Computed values

compound  symmetry  case  functional  remark  maximum zone-center phonon frequency (no LO-TO splitting) [cm⁻¹]
HfWPt4  Pmmm  -  HSE06  without LO-TO splitting  187
trigonal ZnNbF$_6$  P312, No. 149  (0001) in-plane biaxial strain of +1.6%  PBEsol  without LO-TO splitting  594
cubic Fe$_2$NiGa  F$\bar{4}$3m, No. 216  -  r2SCAN  without LO-TO splitting  274
HfTiZn2  P4mm  on the lattice of HfTiAg2  HSE06  doubtful: differences from other cells or methods may come from unequal k-meshes, smearings or other settings; without LO-TO splitting  247
tetragonal Sc$_3$Ir$_2$Cu  P4/mmm, No. 123  -  PBEsol  without LO-TO splitting  324
rhombohedral Cd$_2$Zn$_3$S$_2$Te$_3$  R3m, No. 160  at a pressure of 0.5 GPa  r2SCAN  without LO-TO splitting  316
rhombohedral Pb$_2$TeBr$_2$  R$\bar{3}$m, No. 166  lattice fixed to that of Pb$_2$TeI$_2$  vdW-DF3-opt2  without LO-TO splitting  118
tetragonal In$_2$GaPSb$_2$  P$\bar{4}$m2, No. 115  -  SOGGA11  without LO-TO splitting  283